Simulation summary

Gd2MgPtO6 (space group P21/c); r2SCAN; highest magnetic moment on any atom 6.85 μB; net magnetization 0.00 T; E(lowest non-FM order) − E(FM) -1 meV per magnetic atom
LaCo5Ge3 (space group Pnma, No. 62); r2SCAN; highest magnetic moment on any atom 1.68 μB; net magnetization 0.00 T; absolute value of the spin polarization at EF 0.00 %; E(lowest non-FM order) − E(FM) -8 meV per magnetic atom